Calculated properties

According to r²SCAN+rVV10, Ge3(BF4)F5 in P21/c has an average Bader charge of Ge of 1.58 e, an average Bader charge of B of 2.52 e and an average Bader charge of F of -0.81 e.